First-principles data

r²SCAN run on HfFe6Si6 in P6/mmm (remark: not the ground state) finished: density of states within about 0.4 eV of the Fermi energy = 0.522 states/eV per atom, spin polarization near the Fermi level = -8.95 %, maximum site-projected spin moment = 2.142 Bohr magnetons
LDA run on Pt₄Ni₄GeSi₇ in Pm finished: density of states within about 0.4 eV of the Fermi energy = 0.322 states/eV per atom